Calculated properties

[r2SCAN+rVV10] Ta2CTeS (P3m1, trigonal): mean imaginary part of the interband dielectric function from 800 to 2500 nm = 33